We ran vdW-DF-cx on monoclinic In3GaTeS3 [Pm, no. 6] (+1% (001) biaxial strain, out-of-plane dimension fixed) and found that its computed band gap is 1.16 eV.

We ran r²SCAN on cubic TiTaFeNi [F-43m, no. 216] (remark: doubtful) and found that its K0 is 179 GPa.

We ran LDA on CsInCl3 [R-3] (remark: doubtful: it includes the strain energy of another functional's geometry) and found that its ΔEf is -1.62 eV/atom.

When NaAlSe2 [I-42d] (+1.6% uniaxial strain along [110], other dimensions held) is calculated with HSE06+BSE, the n(589 nm) with excitonic effects is 2.451.